Computed values

Cd₂HgZn₂Se₃S₂ (Cm, monoclinic) by PW91 (remark: doubtful: it includes the strain energy of another functional's geometry) => E_mix (ref. Cd₂HgZn₂S₅ and Cd₂HgZn₂Se₅, both Cm) -0.285 meV per atom